Simulation summary

HSE run on ordered Mg₀.₂₅Zn₀.₇₅Se [P4̄3m], P on the Mg site, an ordered alloy finished: distance from the P atom to its nearest neighbour, Se (charge 0) = 2.48 Å, displacement of the P atom from the lattice site (charge 0) = 0.62 Å, distance from the P atom to its nearest neighbour, Zn (charge -1) = 2.39 Å, displacement of the P atom from the lattice site (charge -1) = 0.81 Å